Simulation summary

crystal	space group	system	functional	remark	m$_e$* [m_e]	measured
silicon carbide	P3m1, no. 156	+1% [0001] uniaxial strain	r2SCAN meta-GGA	-	0.35	unstrained SiC (α, wurtzite, P63mc): electron mass 0.6 m_e
Al$_2$GaN$_3$	P3m1, no. 156	-	DFT (PBEsol)	-	0.26	-
AlGa$_2$SbAs$_2$	Imm2, no. 44	-	PBEsol+D3	doubtful: the gap is so narrow that the bands may be inverted	0.02	-
HgBe3S2Se2	Pmm2	-2% biaxial strain in the (010) plane	r2SCAN meta-GGA	-	0.31	-
TiCoLi$_2$O$_4$	P-1, no. 2	-	r2SCAN meta-GGA	doubtful	3.40	-
B$_2$NP	Amm2, no. 38	-	r2SCAN meta-GGA	-	0.47	-
Ag2H6SeSO10	P1, No. 1	in the unit cell of Na2H6SeSO10	vdW-DF-C09	-	0.60	-
ordered Mg$_{0.25}$Cd$_{0.5}$Zn$_{0.25}$O	P3m1, no. 156	-1.5% equibiaxial strain in (11-20), other strain components zero	AM05	-	0.12	-